First-principles data

With r2SCAN+rVV10, we obtain for Sr₃Zn₂Sb₄ in C2/m, #12 an Im ε_inter at ħω = 3 eV of 16 and an Im ε_inter at ħω = 5 eV of 7.4. With r2SCAN, we obtain for Rh₂TaSi in I4/mmm, #139 an Im ε_inter at ħω = 0.5 eV of 23, an Im ε_inter at ħω = 0.75 eV of 26, an Im ε_inter at ħω = 1 eV of 32, an Im ε_inter at ħω = 1.25 eV of 26, an Im ε_inter at ħω = 1.5 eV of 26 and an Im ε_inter at ħω = 2 eV of 22. Calculations on NbMnRuIr in F-43m, #216 with r2SCAN yield an Im ε_inter at ħω = 0.5 eV of 50, an Im ε_inter at ħω = 0.75 eV of 39, an Im ε_inter at ħω = 1 eV of 32, an Im ε_inter at ħω = 1.25 eV of 36, an Im ε_inter at ħω = 1.5 eV of 23 and an Im ε_inter at ħω = 2 eV of 29. With r2SCAN, we obtain for La8C3NCl4 in R-3m an Im ε_inter at ħω = 3 eV of 3.9 and an Im ε_inter at ħω = 5 eV of 5.1. Calculations on LaCo₂Ru in R-3m, #166 with r2SCAN yield an Im ε_inter at ħω = 3 eV of 19 and an Im ε_inter at ħω = 5 eV of 6.9. With r2SCAN, we obtain for Ta4GeB2As in P-6m2 an Im ε_inter at ħω = 3 eV of 13 and an Im ε_inter at ħω = 5 eV of 14. Calculations on Ni₆PtSb in P-6m2, #187 with r2SCAN yield an Im ε_inter at ħω = 0.5 eV of 106, an Im ε_inter at ħω = 0.75 eV of 70, an Im ε_inter at ħω = 1 eV of 49, an Im ε_inter at ħω = 1.25 eV of 38, an Im ε_inter at ħω = 1.5 eV of 31 and an Im ε_inter at ħω = 2 eV of 22. With r2SCAN, we obtain for Y₂PdSn in P2₁/m, #11 an Im ε_inter at ħω = 3 eV of 7.4 and an Im ε_inter at ħω = 5 eV of 9.0. With r2SCAN, we obtain for Ca2Ni2Al in C2/c an Im ε_inter at ħω = 3 eV of 9.4 and an Im ε_inter at ħω = 5 eV of 3.0. With r2SCAN, we obtain for Y₂Nb₃Si₄ in P2₁/c, #14 an Im ε_inter at ħω = 3 eV of 14 and an Im ε_inter at ħω = 5 eV of 10. With r2SCAN, we obtain for Ti₆P₂O in C2/m, #12 an Im ε_inter at ħω = 0.5 eV of 72, an Im ε_inter at ħω = 0.75 eV of 47, an Im ε_inter at ħω = 1 eV of 33, an Im ε_inter at ħω = 1.25 eV of 28, an Im ε_inter at ħω = 1.5 eV of 25 and an Im ε_inter at ħω = 2 eV of 24. Calculations on Ta6MnRu in I4/mmm with r2SCAN yield an Im ε_inter at ħω = 3 eV of 21 and an Im ε_inter at ħω = 5 eV of 13.